Calculated properties

With r²SCAN+rVV10, we obtain for a shorted PbZr0.5Ti0.5O3-based FeCAP (P4mm phase, (001) orientation) with Au(001) electrodes (16 cation planes thick, ending in (Zr,Ti)O2 below and PbO above, ordered alloy, fcc Au strained to fit the film, abrupt single-domain model, polarized away from the top interface, at the interface that the polarization points away from) (remark: not checked against measurements) an interplanar distance from the film's interfacial cation layer to the nearest electrode plane of 2.66 Å, a buckling of the first electrode layer of 0.28 Å, a Bader charge per unit area of the electrode half nearer the interface of 0.86 e/nm², a mean O Bader charge (outermost O sites of the film) of -1.14 e and a largest outward offset of the film's O from its terminal cation layer of 0.46 Å. Calculations on beryllium hopping between interstitial positions in GaAs (gallium arsenide) (path: the lowest for long-range travel, charge +2) with HSE (remark: the same calculation in r2SCAN missed its lab check) yield a pressure derivative of the migration barrier, dE_m/dP of -0.8 Å3, a rate of change of the diffusion barrier with equibiaxial tensile strain in the (001) plane, lowest value over orientations of -4 meV/%, a strain derivative of the migration barrier for biaxial strain in the (001) plane (tensile positive), maximum over orientations of 8 meV/%, a lower limit over orientations of the slope of hopping barrier versus tensile strain, uniaxial loading along [110] of -20 meV/% and a max. dE_m/dε over orientations (uniaxial stress ∥ [110], tensile ε > 0) of 18 meV/%. Calculations on perovskite BaTiO3 with 1 Bi and 1 Na both substituting for Ba per 8 formula units (lowest-energy configuration found, zero stress, space group P4mm, pseudocubic axes with a ≤ b ≤ c) with DFT-LDA (remark: not checked against measurements; functionals give different space groups; includes local shifts around the defects) yield a site-averaged Ti polar displacement δa of 0.000 Å, an average Ti polar off-centering along b of 0.000 Å and a site-averaged Ti polar displacement δc of 0.177 Å. With r²SCAN on r²SCAN+rVV10 geometries, we obtain for one Kr atom in amorphous Al2SiO5 (at one cell's bottleneck, in a ring of 4 Al, 2 Si and 6 O atoms, centred 1.93 Å from the nearest atom of the undisturbed glass, closest contact Kr to O 2.62 Å) (remark: not checked against measurements; a learned potential made the glass; bonds of the glass change; one of the path's saddles is unconfirmed, so the barrier may be too low) an activation energy for permeation, from the gas phase to the top of the easiest path through the glass of 3.49 eV and a diffusion energy barrier ΔE_diff (top of the easiest pathway through the glass, with the lowest-energy site as zero) of 2.63 eV. Calculations on TS3 (Si(OH)3-OSiH3 + H3PO4, Si–O cleavage path, SiO2 cluster model, aq.) (6 further explicit waters, etchant at 1 mol/L, associative path; at this point: Si-O breaks) with B3LYP-D4/C-PCM yield a Si-O bond distance (bond to the leaving group) of 2.296 Å and a magnitude of the imaginary frequency ν‡ of 116 cm⁻¹. With LAK on r²SCAN geometries, we obtain for the F-43m phase of BP with Si-for-P substitution at 6.25% of the P positions (doping level 2.7×10²¹ cm⁻³) (neutral dopants on a regular lattice, r2SCAN cell of the dopant-free crystal, SOC off) (remark: not checked against measurements) a Fermi level penetration into the valence band (rigid bands of the pure host, same hole density) of 0.556 eV and a DOS at the Fermi level in the rigid-band approximation (undoped host, same hole density) of 7.8e+21 per eV per cm³. Calculations on a single La impurity in porous organosilicate glass (SiCOH) with methyl groups numbering two-thirds of the Si atoms (charge state q = +2, lowest-energy site per supercell, averaged over supercells) with r²SCAN (remark: this method missed its lab check; the glass is a bond-switching model) yield a shortest La–X distance (X = any atom) of 2.55 Å. Calculations on an Al atom (bonded to 4 O at 1.75 to 1.83 Å; 2.4 Å from the defect's centre; 2.3 Å into the amorphous Al2O3 from the interface) at an O vacancy with added 2 H (charge +2; 0.6 Å into the amorphous Al2O3 from the interface) in a stack of a-Al2O3/β-Ga2O3(-201) with HSE06 ΔSCF (remark: atoms' shifts narrowly missed their lab check; one small model of the interface; the glass has partly ordered; atoms move off their sites; the frozen core made Al's shifts 12% off in test molecules) yield an Al 2p binding energy shift with respect to the same atom without the defect of 1.34 eV. With r²SCAN+rVV10//rev-vdW-DF2, we obtain for adsorbed CH3C(CH2)OH on the Al/Cu-terminated (001) facet of the η2 phase of CuAl (lattice parameters a > c > b) (remark: the same calculation in rev-vdW-DF2 missed its lab check) a binding energy to the surface (negative if bound) of -1.79 eV and an E_f [CH4(g)/H2O(g)/H2(g) reference] of 1.94 eV. With HSE, we obtain for the Na_Sr-Na_Sr associate in antiferrodistortive strontium titanate (charge -1, spin 1/2, about C1 symmetry, nucleus: O with 2 Ti at 1.90 to 1.98 Å and 2 Sr at 2.69 to 2.73 Å, 2.72 Å from the atom with the most spin, mean of 2 alike) (remark: this charge is never the stable one; some of the distortion may be the host's own; the sign means little, as η is near 1) an oxygen-17 quadrupole coupling constant (QCC) of -1.32 MHz and a nuclear quadrupole coupling asymmetry η of 0.98. Calculations on the reaction SiH3Cl* → SiH2Cl* + H* on Ni/Si-terminated NiSi(111) precovered with 7.8 Ni per nm² (1.16 nm² cell) with harmonic transition-state theory on r²SCAN+rVV10//rev-vdW-DF2 (remark: the same calculation in rev-vdW-DF2 missed its lab check on clean surfaces' barriers; an adsorbed state may be short-lived; it may split as it lands; the saddle is mainly another motion than the bond's breaking) yield a log10 kf(200 °C) in s⁻¹ of 13.0, a log10 kf(300 °C) in s⁻¹ of 13.1 and a log10 kf(400 °C) in s⁻¹ of 13.1. With r²SCAN+rVV10 on rescaled r²SCAN geometries, we obtain for a F_i center in cubic TiC (titanium carbide) (Fm-3m) (lowest-energy site, F kicks out C and occupies its site, F coordinated by 6 Ti and 1 C, host C displaced off-lattice, F referenced to gas-phase F2) (remark: not checked against measurements) a solution energy E_sol excluding zero-point energy of -0.91 eV and an energy of solution corrected for zero-point vibrations using r2SCAN frequencies of -0.88 eV. Calculations on a surface Hf atom (bonded to 5 O, and to Cl of the adsorbate; 0.9 Å below the adsorbate-free surface's top heavy atom) beside intact adsorbed Si2Cl6 on clean monoclinic HfO2(001) surface (adsorbed at a surface density of 0.95 × 10¹⁴ per cm²) with r²SCAN ΔSCF on r²SCAN+rVV10 geometries (remark: its lab check passed, but had no case like this; the surface is metastable, as it has a lower form; at best metastable, as a reacted form is lower; less sure for a transition metal in a compound) yield a binding energy offset of the hafnium 4f7/2 photoemission peak from the substrate's own peak of 0.15 eV, a Hf 4f7/2 XPS shift due to initial-state effects, measured from the substrate's own peak of 0.08 eV and a final-state term of ΔEB(Hf 4f7/2) relative to the substrate peak of 0.07 eV. Calculations on the reaction Rh(acac)(cod)* → Rh(cyclo[CH2CH2CHCHCH2CHCHCH])(acac)* + H* on Rh(111) precovered with 23.5 B per nm² (1.57 nm² cell, acac: acetylacetonate, cod: 1,5-cyclooctadiene) with harmonic transition-state theory on RPBE//rev-vdW-DF2 (remark: the surface itself rearranges; an adsorbed state may be short-lived; the layer has a lower arrangement that the search missed; the search may have missed a lower arrangement of the layer; may be too fast, as any rise to the separated fragments isn't counted) yield a log10 kf(200 °C) in s⁻¹ of -6.8, a log10 kf(300 °C) in s⁻¹ of -3.3 and a log10 kf(400 °C) in s⁻¹ of -0.9. With HSE06 ΔSCF, we obtain for an In atom (bonded to 5 O at 2.01 to 2.19 Å; 2.0 Å from the defect's centre; 1.9 Å into the amorphous InGaZn4O7 from the interface) at an O vacancy with added 2 H (charge +4; 1.0 Å into the amorphous InGaZn4O7 from the interface) in a stack of a-HfO2-coated a-InGaZn4O7 (remark: atoms' shifts narrowly missed their lab check; one small model of the interface; includes a wider rearrangement of the stack; the passivant doesn't stay bonded at the defect) an In 3d binding energy shift with respect to the same atom without the defect of 1.23 eV. With HSE06//r²SCAN+rVV10, we obtain for initially bare rutile GeO2(110), after adsorbing 8.4 HCl per nm² (1.07 nm² cell) (remark: sensitive to the slab's thickness) a vacuum level offset between the modified and unmodified surfaces (modified minus unmodified), referenced to the bulk-like region of the slab of 0.36 eV. With PW6B95-D3(BJ) on a saddle from the learned potential OrbMol-v2, we obtain for the gas-phase ligand exchange IrH(CO)4 + SiH3N(CH3)2 → Ir(N(CH3)2)(CO)4 + SiH4 (remark: not checked against measurements; DFT didn't confirm this saddle) an electronic energy change from the separated reactants to the transition structure on the singlet potential energy surface of 232.0 kJ/mol. Calculations on an O atom (bonded to 1 In and 3 Zn; 3.91 Å from the defect) at interstitial H (charge -1; as H on metal; nearest metals Zn at 1.6 Å, Zn at 2.4 Å, Zn at 2.4 Å, Zn at 2.7 Å and Zn at 3.2 Å) in amorphous In-Zn oxide (In:Zn = 1:3) with LAK on r²SCAN geometries (remark: such values missed their lab check; a learned potential made the glass; usually not the lowest form at this charge; includes a lasting rearrangement of the glass) yield a ¹⁷O QCC (C_Q) of -2.52 MHz. Calculations on a surface Cu atom (bonded to 9 Cu, and to B of the adsorbate; level with the adsorbate-free surface's top heavy atom; one of 2 alike) beside the adsorbed product of the step BH3 → BH2* + H* on clean Cu(111) surface (adsorbed at a surface density of 1.14 × 10¹⁴ per cm²) with r²SCAN on r²SCAN+rVV10 geometries (remark: the product may have lower forms) yield a Bader effective charge of copper in the ground state of -0.01 e, a Bader charge on Cu in the core-hole state, including the charge of the hole of 0.47 e and an initial-state Cu 2p3/2 CLS range over like atoms (max − min) of 0.06 eV. With GGA-PBEsol, we obtain for Ni replacing W at the coincidence heterointerface of the tetragonal polymorph of WSi2, (110) face, and the Ti-terminated (111) face of TiN (areal solute density 1/0.71 nm⁻², commensurate 4:9 surface cells, θ = 0.2°, ε(TiN) = 1.2%, 0.4%) (remark: not checked against measurements; an idealized interface, with no sites tried inside the TiN) a lowest segregation energy, referenced to a substitutional site in bulk WSi2 (negative values favour segregation) of -2.21 eV. Calculations on a neutral S atom on As's site in clean GaAs(111)B-2×2 (1.66 nm² cell) with rev-vdW-DF2//r²SCAN+rVV10 (remark: r2SCAN+rVV10 missed its lab check; includes a rearrangement of the surface; its electronic state is in doubt) yield an E_seg (atomic layer 5 → 3, negative if favorable) of -0.05 eV. Calculations on La on Zr's site next to Si on Hf's site in HfZrO4 (Pc) (polar orthorhombic phase, Hf and Zr in alternate (001) planes, charge -1, atom: Zr with 8 O at 2.01 to 2.38 Å, 3.5 Å from the defect) with r²SCAN ΔSCF (remark: such values missed their lab check, which had only other elements) yield a ΔBE(Zr 3d) vs. defect-free bulk of 0.03 eV, an initial-state contribution to the Zr 3d core-level shift relative to the perfect crystal of 0.09 eV and a final-state contribution to the Zr 3d core-level shift relative to the perfect crystal of -0.06 eV. Calculations on the band of the Mo-O stretch of O bonded to Mo and Sn (one mode per cell) at the reacting site after the step MoO2Cl2 → MoO2Cl* + Cl* on bare SnO2(110) in the rutile structure (cell area 1.3 nm²) with rev-vdW-DF2 (remark: the product may have lower forms) yield a mean length of the bonds involved in the stretch of 1.796 Å. With r²SCAN ΔSCF, we obtain for Ge on Ga's site next to Zn on Ga's site in wurtzite GaN (P63mc) (charge 0, atom: N with 1 Ge at 1.85 Å, 2 Ga at 1.95 to 1.96 Å and 1 Zn at 2.07 Å, 1.8 Å from the defect) (remark: such values missed their lab check) a ΔBE(N 1s) vs. defect-free bulk of 0.13 eV, an initial-state contribution to the N 1s core-level shift relative to the perfect crystal of 0.12 eV and a final-state contribution to the N 1s core-level shift relative to the perfect crystal of 0.01 eV. Calculations on an Al vacancy near the interface of SiO2 on the polar faces of Al0.25Ga0.75N (5.9 Å into the Al0.25Ga0.75N from interface 1, the metal face, (0001), of Al0.25Ga0.75N against SiO2, at a site bonded to 4 N) with r²SCAN (remark: one site in one model; a metastable level in HSE06; a broken-symmetry spin state; the same calculation in HSE06 missed its lab check) yield a defect transition level (+1/0) above EV of Al0.25Ga0.75N of 0.10 eV. With collision-limit rate theory on PBE0-D3(BJ)//ωB97X-D3(BJ), we obtain for the gas-phase ligand-exchange reaction CuI + TiCl4 → CuCl + TiCl3I (remark: not checked against measurements; no saddle was found, and the real rate may be far lower; one step's saddle wasn't found in DFT) a log10 of an upper limit on the rate constant (cm³ molecule⁻¹ s⁻¹) at 100 °C in the high-pressure limit of -16.5, a log10 of an upper limit on the rate constant (cm³ molecule⁻¹ s⁻¹) at 200 °C in the high-pressure limit of -15.0, a log10 of an upper limit on the rate constant (cm³ molecule⁻¹ s⁻¹) at 300 °C in the high-pressure limit of -13.9 and a log10 of an upper limit on the rate constant (cm³ molecule⁻¹ s⁻¹) at 400 °C in the high-pressure limit of -13.2. Calculations on a Ga atom (neighbours O at 1.83, 1.88 and 1.91 Å; H at 1.52 Å; nearest metal Ga at 3.09 Å; 1.52 Å from the defect) at interstitial H (charge -1; as H on metal; nearest metals Ga at 1.5 Å, Ga at 2.8 Å, Ga at 3.0 Å, Ga at 3.3 Å and In at 3.4 Å) in amorphous InGaO_x (In/Ga = 1/2) with LAK ΔSCF on r²SCAN geometries (remark: not checked against measurements; a learned potential made the glass; usually not the lowest form at this charge; without the cell's charged background, about 0.2 eV higher per unit of positive charge) yield a core-electron binding energy shift ΔCEBE of Ga 2p from the Ga mean in the defect-free film of -0.39 eV. Calculations on the etch step SF6(g) → 3 F (each on 1 Ta) + SF3 (near the surface, with no covalent bond to it), where the SF3 is held as a cation (SF6 breaking its S-F bond) on bare θ-TaN(0001), ending in Ta (0.89 nm² cell) with r²SCAN+rVV10 (remark: the surface is metastable, as it has a lower form) yield a F-S separation at the saddle point (bond broken in the reaction) of 1.76 Å and a lower bound for the TS imaginary mode (magnitude) of 331 cm⁻¹. Calculations on gaseous CrOF4 (name: tetrafluorooxochromium) with G0W0@ωB97X-D3(BJ)//ωB97X-D3(BJ) (remark: not checked against measurements) yield an IE of occupied level 1, numbered from the top with degenerate levels merged of 14.4 eV, an IE of occupied level 2, numbered from the top with degenerate levels merged of 14.8 eV, an IE of occupied level 3, numbered from the top with degenerate levels merged of 15.3 eV, an IE of occupied level 4, numbered from the top with degenerate levels merged of 16.4 eV, an IE of occupied level 5, numbered from the top with degenerate levels merged of 17.0 eV and an IE of occupied level 6, numbered from the top with degenerate levels merged of 17.9 eV. Calculations on 2D α-In2Se3-like GaInSeTe2 with the bottom-to-top atomic sequence Te-Ga-Se-In-Te (AbCaB (6-fold/6-fold, centred middle anion) vs. polar phase with 4-fold metal at bottom, variable cell) with DFT-LDA (remark: not checked against measurements; the gap closes away from the polar form, so it's sensitive to the k-mesh) yield a ΔE relative to the polar phase of 425.15 meV per 5-atom cell. With r²SCAN+rVV10, we obtain for one N atom on suspended monolayer hexagonal BN with a tetravacancy of one B and its three bonded neighbours (remark: r2SCAN+rVV10 missed the one such barrier measured; bonds of the sheet break open; only between two bound sites, not for getting free; leaving the opening costs more; changing places with one of the sheet's atoms may be far easier) a barrier height for translocation through the sheet starting from where it lands of 0.01 eV. With PBEsol ΔSCF on r²SCAN+rVV10 geometries, we obtain for a surface Zn atom (bonded to 4 O, and to I of the adsorbate; 1.1 Å below the adsorbate-free surface's top heavy atom) beside the adsorbed product of the step O-H* + SnI4 → O-SnI3* + HI on hydroxylated wurtzite ZnO(0001), with 5.6 bridging OH per nm² (coverage 0.92 per nm²) (remark: its lab check passed, but had no case like this; the slab has an unscreened polarization field; the slab's own field lowers the top's lines by roughly 0.2 eV against the substrate's; its calibration, in a metal, may not carry over; the product may have lower forms) a Zn 2p3/2 BE (vs. E_vac of the adsorbate-free surface, one-point calibration to experiment) of 1024.39 eV.